crystal, symmetry, case, lab value, theory, remark, result
CdZn7S8, P3m1, +1.8% shear strain between [0001] and [1-100], -, PBE, -, ΔE vs. the undeformed cell 0.543 meV per atom; stress in shear 0.461 GPa
SrSnO3, #140, on the lattice of SrTiO3, -, PBEsol, -, lowest zone-center optical phonon frequency (negative if imaginary) -113.6 cm-1; average ε_∞ 4.061; zero-frequency electronic refractive index (directional average) 2.015; birefringence Δn (n_e − n_o) 0.027
InS, -, "sheet, +0.8% biaxial strain in its plane", -, PBEsol, -, valence band maximum below the vacuum level 6.37 eV
Ti3SiO8, #12, +1% biaxial strain in the (001) plane, -, GFN1-xTB (tight binding), -, ΔE vs. the undeformed cell 1.877 meV per atom; half-trace of the in-plane stress tensor (compression negative) 3.367 GPa
zincblende SiGe, #216, -, -, GFN1-xTB (tight binding), -, volume per atom 23.1 A^3/atom
TiP-type HfP, #194, -, -, PBEsol, -, formation energy -1.37 eV atom⁻¹
Sc2Ge2Te5, #164, -2.4% biaxial strain in the (0001) plane, -, rev-vdW-DF2, -, lattice constant a 4.069 angstrom; cell parameter along the c axis 17.35 angstrom; ρ_calc 5.828 g/cc; mean nearest-neighbor separation 2.894 angstrom; shortest center-to-vertex distance in the Te coordination polyhedron 2.825 angstrom; maximum distance from Te to its first-shell neighbors 3.039 angstrom
LiCu, Pm-3m, -, -, PBE, -, volume per atom 12.9 A^3/atom
Li4MgGeO4, #12, -, -, r2SCAN, doubtful: it includes the strain energy of another functional's geometry, formation energy -1.83 eV atom⁻¹
Hf3NbO8, #65, -, -, MACE-MPA-0 (machine-learned potential), without LO-TO splitting, ω_max(Γ) 656 cm-1
CaMnC2O6, R-3, -, -, mBJ, doubtful, hole eff. mass (directional harmonic avg.) 5.545 mₑ
MgGeHf2O6, #146, -, -, TPSS, -, calculated bandgap 2.99 eV
ThAu, #63, -, -, r²SCAN+SOC, doubtful: it includes the strain energy of another functional's geometry, formation energy -0.72 eV atom⁻¹
PtCu4Al2, #160, -0.8% uniaxial strain along [0001], -, EAM (force field), -, volume per atom 13.4 A^3/atom
Cr6AlSiC4, #187, -, -, PET-OMat-S (machine-learned potential), -, volume per atom 10.1 A^3/atom
CdZnO2, #8, +2.25% shear strain between [010] and [100], -, SevenNet-0 (machine-learned potential), -, ΔE vs. the undeformed cell 0.542 meV per atom; stress in shear 0.530 GPa
Cd4HgSe5, P3m1, "+2.4% biaxial strain in the (0001) plane, other dimensions held", -, LDA, -, calculated bandgap 0.00 eV
Cr2WTa3C6, #143, -, -, PBEsol, -, N(E) within ~0.4 eV of E_F 0.422 states/eV per atom
CaCuOSe, Pmmm, -, -, LDA, -, average electron speed at the Fermi level 5.297 10⁵ m/s
TaMoAs2I2, #8, "+2% uniaxial strain along [010], other dimensions held", -, PBE+D3(BJ), doubtful, N(E) within ~0.2 eV of E_F 0.381 states/eV per atom
HfZrTi2O8, #8, -2% uniaxial strain along [010], -, PBEsol, -, volume per atom 13.0 A^3/atom
Co4Ni3Cu, #47, -, -, r²SCAN+rVV10, doubtful: it includes the strain energy of another functional's geometry, formation energy 0.05 eV atom⁻¹
PdPtTe2, #164, at 2 GPa, -, PBEsol, -, volume per atom 21.1 A^3/atom
AuCdIn8, #21, -, -, PW91, -, volume per atom 27.0 A^3/atom
SrPbRu2O6, #121, -0.5% biaxial strain in the (110) plane, -, PBEsol, -, net magnetic moment μ 0.29 μ_B/atom
GeSi2C3, #186, -, -, PBE, -, low-frequency dielectric constant 10.7
rock-salt CsCl, Fm-3m, +1% uniaxial strain along [111], unstrained CsCl (Pm-3m): band gap = 8.2 eV, HSE06@PBE, -, calculated minimum direct energy gap 6.340 eV
WSSe, -, sheet, -, HSE06, doubtful, electron affinity 3.25 eV
In3AlP4, #38, -1% uniaxial strain along [010], -, PBE, -, electron band mass 0.09 mₑ
Ni4SiGe3, #6, -0.8% biaxial strain in the (100) plane, -, r2SCAN, -, lattice constant a 5.324 angstrom; unit-cell edge length b 3.369 angstrom; cell parameter along the c axis 5.717 angstrom; ρ_calc 7.785 g/cc; mean nearest-neighbor separation 2.307 angstrom; shortest center-to-vertex distance in the Si coordination polyhedron 2.257 angstrom
HfS2, -, "sheet, -1% uniaxial strain along a shortest lattice vector", -, RPBE, -, ΔE vs. the undeformed cell 1.172 meV per atom; uniaxial stress (tension positive) -0.776 N/m
hcp Rh, P63/mmc, +0.5% uniaxial strain along [0001], -, PBE, -, N(E) within ~0.2 eV of E_F 1.750 states/eV per atom; ΔE vs. the undeformed cell 0.396 meV per atom; longitudinal stress in uniaxial tension (+) or compression (−) 1.456 GPa